Calculated properties

| Crystal | Functional | Oxygen coverage [ML] |
|---|---|---|
| O on W(110) exposed to 114 L O2 at 400 K | kinetic Monte Carlo on r²SCAN (VASP, runs: 64) | 0.75 |
| oxygen on a monolayer of Rh on Ru(0001), after 10 L of O2 at 450 K | kinetic Monte Carlo on BEEF-vdW (VASP, hop ceiling: 0.15) | 0.34 |
| O on Ru(0001) exposed to 2 L O2 at 200 K | kinetic Monte Carlo on BEEF-vdW (VASP) | 0.52 |
| O on Ir(111) exposed to 30 L O2 at 400 K | kinetic Monte Carlo on BEEF-vdW (VASP) | 0.52 |
| oxygen on Nb(110), after 3 L of O2 at 350 K | kinetic Monte Carlo on BEEF-vdW (VASP) | 0.51 |
| O/Pt(1 ML)/Ru(0001) (1000 L O2 dosed at 250 K) | kinetic Monte Carlo on the mean of r²SCAN and BEEF-vdW | 0.00 |
| O on Rh(111) exposed to 10 L O2 at 450 K | kinetic Monte Carlo on r²SCAN (VASP) | 0.24 |
| O/Mo(1 ML)/W(110) (1000 L O2 dosed at 250 K) | kinetic Monte Carlo on the mean of r²SCAN and BEEF-vdW | 1 |
| O on Ti(0001) exposed to 172 L O2 at 400 K | kinetic Monte Carlo on r²SCAN (VASP) | 0.92 |
| O/Pd(1 ML)/Pt(111) (10 L O2 dosed at 450 K) | kinetic Monte Carlo on r²SCAN (VASP) | 0.12 |
| O on Os(0001) exposed to 3 L O2 at 300 K | kinetic Monte Carlo on the mean of r²SCAN and BEEF-vdW | 0.34 |
| oxygen on Mo(110), after 1000 L of O2 at 300 K | kinetic Monte Carlo on the mean of r²SCAN and BEEF-vdW | 1 |